Computed values

DFT-r2SCAN run on TiAu2 (space group I4/mmm), Si substituting for Ti, 1 in 9 finished: energy of substitution = 2.3 eV
DFT-PBEsol run on BiBaK (space group P6_3/mmc, hexagonal) finished: minimum optical phonon frequency ω_min at the Γ point (imaginary modes negative) = 48.62 cm⁻¹
MS-PBEl run on AlTa4C3 (space group P6_3/mmc, hexagonal) finished: DOS within ~0.4 eV of EF = 0.294 states/eV per atom
DFT-PBEsol run on AgAuScY (space group F-43m, cubic) finished: minimum optical phonon frequency ω_min at the Γ point (imaginary modes negative) = 52.33 cm⁻¹